Q: What does rev-vdW-DF2 give for the reaction RhCl(PF3)2* → Rh(PF3)2* + Cl* on Rh(211) precovered with 7.3 CO per nm² (1.78 nm² cell) (remark: this method missed its lab check on clean surfaces' barriers)?
A: The apparent activation energy relative to the gas-phase reactant is -3.00 eV.

Q: What does HSE06 give for Cu on La's site in hexagonal La2O3 (space group P-3m1) (charge -1, spin 1/2, about Cs symmetry, nucleus: Cu with 4 O at 1.93 to 2.12 Å and 2 La at 3.20 Å, part of the defect and with the most spin)?
A: The N↑ − N↓ in the atom's Voronoi cell is 0.672 electrons, the s-orbital spin population in the atom's PAW sphere is 0.004 electrons, the atomic p spin population ρ$_{p}$ (PAW sphere) is -0.004 electrons and the N$_{d}$↑ − N$_{d}$↓ in the atom's PAW sphere is 0.694 electrons.

Q: What does PBEsol on HSE06 geometries give for a Si-on-As substitution complexed with a Zn-on-Ga substitution in zinc-blende gallium arsenide (space group F-43m) (charge -1, spin 1/2, about C3v symmetry, nucleus: As with 1 Zn at 2.43 Å and 3 Ga at 2.43 to 2.44 Å, 4.02 Å from the atom with the most spin, mean of 3 alike) (remark: the isotropic part lacks core polarization; in a test radical the isotropic part was over 25% off the all-electron value)?
A: The isotropic hyperfine coupling to arsenic-75 is 18.2 MHz and the b(⁷⁵As) (anisotropic hf term, A∥ = a + 2b) is 12.5 MHz.

Q: What does r²SCAN+rVV10 give for the Cu interstitial in ordered GeSe$_{0.25}$S$_{0.75}$ (space group P-1) (atomically ordered alloy)?
A: The Bader charge of the Cu atom in charge state +1 is 0.39 e and the Bader charge of the Cu atom in charge state -1 is 0.26 e.

Q: What does r²SCAN+rVV10 with HSE06 band edges give for a vanadium-on-In substitution in zinc-blende indium phosphide (space group F-43m) (best-case growth conditions for incorporation, μ_V = -1.68 eV and μ_In = -0.52 eV with the elemental standard states as zero) (remark: not checked against measurements)?
A: The formation energy (charge +1, Fermi level at VBM) is 1.42 eV, the formation energy (charge 0, Fermi level at VBM) is 1.49 eV, the formation energy (charge -1, Fermi level at VBM) is 3.09 eV and the E$_{form}$ (E$_{F}$ at midgap) is 1.49 eV.

Task: estimate the HSE06 result for Ca on Al's site next to Mg on Al's site in alpha-Al2O3 (space group R-3c) (charge -1, spin 1/2, about C1 symmetry, nucleus: O with 2 Al at 1.85 to 1.92 Å, 1 Mg at 1.99 Å and 1 Ca at 2.12 Å, with the most spin).
Answer: ¹⁷O A-tensor eigenvalue of smallest magnitude 10.5 MHz, intermediate-magnitude principal value of the ¹⁷O hyperfine tensor 10.8 MHz, largest-magnitude principal value of the ¹⁷O hyperfine tensor -235 MHz and A$_{iso}$^core(¹⁷O) 68.2 MHz

Q: What does r²SCAN+rVV10 give for the reaction O-H* + WF6 → O-WF5* + HF (first ligand exchange) on hydroxylated monoclinic HfO2(-111), with 2.3 terminal OH, 2.3 bridging OH and 2.3 H2O per nm² (1.31 nm² cell) (remark: not checked against measurements)?
A: The energy of reaction ΔE$_{r}$ at the most favourable site studied (reactants and products both separated) is -1.51 eV.

Q: What does RPBE on r²SCAN geometries give for Pd on Ta's site in amorphous Cu50Ta50 (mean over sites) (remark: not checked against measurements; a learned potential made the glass; only 2 sites gave a value; sites were chosen for an easy hop of the host's atom)?
A: The binding energy to a neighboring Ta vacancy (positive = attractive) is -0.08 eV and the ΔE‡ for the hop into a neighboring Ta vacancy is 0.60 eV.

Task: estimate the ωB97M-V/SMD//B3LYP-D4 with no outer waters result for the aqueous conversion of [Sn(C3H4N2)2(H2O)3]²⁺ (roughly square pyramidal, singlet, ligand bound by 2 ring N, protonated at ring N ×2) to [Sn(C3H4N2)2(H2O)]²⁺ (trigonal pyramidal, singlet, ligand bound by 2 ring N, protonated at ring N ×2) (balanced by liquid water; ligand, in any protonation state: pyrazole) (remark: not checked against measurements).
Answer: standard Gibbs energy change (ΔG°, 25 °C) 1.3 kJ/mol

Task: estimate the PBEsol on r²SCAN geometries result for Au substituted at the Ir position in non-crystalline Ir$_{45}$Ta$_{55}$ (average over sites) (remark: not checked against measurements; a learned potential made the glass; only 2 sites gave a value; sites were chosen for an easy hop of the host's atom).
Answer: binding energy to a neighboring Ir vacancy (positive = attractive) 0.12 eV and ΔE‡ for the hop into a neighboring Ir vacancy 0.88 eV

Task: estimate the r²SCAN ΔSCF on r²SCAN+rVV10 geometries result for a surface O atom (bonded to Si, and to Si of the adsorbate; 0.4 Å below the adsorbate-free surface's top heavy atom) beside the adsorbed product of the step O-Si(OMe)3* + H2O → O-Si(OH)(OMe)2* + MeOH (earlier: Si(OMe)4 binds at O-H and loses OMe as MeOH) on amorphous SiO$_{2}$ bearing 4.1 OH groups per square nanometer (surface coverage 0.69 nm⁻²) (remark: its lab check passed, but had no case like this; one small patch, and a learned potential made the glass; the surface is metastable, as it has a lower form; the product may have lower forms).
Answer: O 1s binding energy (referenced to the vacuum level of the adsorbate-free surface, calibrated to one measured line) 538.03 eV, O 1s core-level shift with respect to the substrate line -0.18 eV, O 1s initial-state shift vs. the substrate line -0.28 eV and final-state component of the O 1s CLS (referenced to the substrate line) 0.10 eV

Q: What does HSE06 on r²SCAN+rVV10 geometries give for layered hexagonal (held flat) AlN with Mg on 16.7% of the cation sites and Si on 16.7% of the cation sites (clamped to the wurtzite phase's (0001) plane at +2% biaxial strain, one quasi-random Al32Mg8Si8N48 cell) (remark: not checked against measurements)?
A: The energy of the highest occupied state measured from the wurtzite film's, with the anions as the common reference is 0.68 eV and the lowest unoccupied eigenvalue with the wurtzite film's set to zero (anion alignment) is 0.78 eV.